Computed values

## GeReS3 (P21/c)
vdW-DF-cx results
energy of formation: -0.45 eV per atom

## ZnSnSe₂ (zinc tin selenide) (#11)
r2SCAN+rVV10 results
energy of formation: -0.63 eV per atom

## Ti₂VN₄ (titanium vanadium nitride) (#227)
r2SCAN results
energy of formation: -1.35 eV per atom

## Fe₂CuGe (iron copper germanide) (#139)
r2SCAN results
energy of formation: 0.01 eV per atom